DFT results

When Mg<sub>7</sub>Sn [I4/mmm, No. 139] is calculated with DFT-r2SCAN, the states at the Fermi level per eV per atom of its element (Sn 5s) is 0.041 and the states at the Fermi level per eV per atom of its element (Sn 5p) is 0.30.
We ran DFT-r2SCAN on Au<sub>4</sub>Zn<sub>5</sub> [I4/mmm, No. 139] and found that its mean Bader charge (Au) is -0.55 e and its mean Bader charge (Zn) is 0.44 e.
We ran DFT-r2SCAN on Hf<sub>4</sub>FeSi [P4/mcc, No. 124] and found that its net moment is 0.1 μB per atom.
We ran DFT-r2SCAN on Na<sub>4</sub>TlRh<sub>3</sub>O<sub>8</sub> [R-3m, No. 166] and found that its electron mass (in the ab plane) is 1.5 m_e and its electron mass (along c) is 1.2 m_e.
When Mg<sub>2</sub>Co<sub>3</sub>CrS<sub>8</sub> [R-3m, No. 166] is calculated with DFT-r2SCAN, the mean spins with what they induce (Cr) is 3 μB.
When Nd<sub>3</sub>NiGa<sub>10</sub> [Pmmm, No. 47] is calculated with DFT-r2SCAN, the mean Bader charge (Nd) is 1.45 e, the mean Bader charge (Ni) is -0.58 e and the mean Bader charge (Ga) is -0.38 e.
We ran r2SCAN+rVV10 on Ba<sub>4</sub>Gd<sub>2</sub>Cd<sub>3</sub>S<sub>10</sub> [Cmc2<sub>1</sub>, No. 36] and found that its volume is 26 Å³ per atom.
We ran DFT-r2SCAN on Mg<sub>2</sub>NbRh<sub>3</sub> [P-3m1, No. 164] and found that its unscreened plasma energy of free electrons is 2.51 eV, its least unscreened plasma energy over polarisations is 2.44 eV, its lowest plasmon is 13.98 eV, its sunlight absorbed by an opaque piece is 43 %, its daylight through a 10 nm film is 20 % and its width of hyperbolic range is 0.00 eV.
When Ag4CuCl8 [C2/m] is calculated with r2SCAN+U+rVV10, the net moment is 0.0 μB per atom.
We ran DFT-r2SCAN on inverse perovskite Yb<sub>3</sub>PbO and found that its interband ε2 (0.5 eV) is 22, its interband ε2 (0.75 eV) is 17, its interband ε2 (1 eV) is 16, its interband ε2 (1.25 eV) is 17, its interband ε2 (1.5 eV) is 18 and its interband ε2 (2 eV) is 12.
We ran DFT-HSE06 on Cs<sub>3</sub>ScTa<sub>2</sub>O<sub>8</sub> [P-3m1, No. 164] and found that its computed least direct gap is 6.16 eV, its computed band gap with spin-orbit coupling is 6.04 eV and its computed least direct gap with spin-orbit coupling is 6.13 eV.
When Ni<sub>14</sub>CuSn [Amm2, No. 38] is calculated with DFT-r2SCAN, the net moment is 0.5 μB per atom.